Computed values

Q: What does hybrid DFT (HSE06) give for coesite (SiO₂) (No. 15) (+1.6% biaxial strain in the (010) plane)?
A: The longest Si bond length in the first coordination shell is 1.627 Å and the lattice strain perpendicular to the (010) planes is -0.889 %.

Task: estimate the DFT (r2SCAN) result for La2CuN3 (Immm) (+1.2% biaxial strain in the (100) plane).
Answer: longest Cu bond length in the first coordination shell 1.996 Å and lattice strain perpendicular to the (100) planes -0.938 %